Simulation summary

| formula | space group | system | functional | mean biaxial stress (tension positive) [GPa] |
|---|---|---|---|---|
| C6H14P4O4Te2 | P-1 | +2.4% biaxial strain in the (001) plane | PET-MAD-S 1.6+D3(BJ) (machine-learned potential) | 0.363 |